First-principles data

HoCu2Ge2 [#139] by DFT-r2SCAN → incompressibility 114 GPa
ZrSnSeS3 [#31] by r²SCAN+rVV10 → incompressibility 34 GPa
TaIrTe4 [#8] by r²SCAN+rVV10 → incompressibility 39 GPa
Zr6Ir7Al16 [#225] by DFT-r2SCAN → incompressibility 170 GPa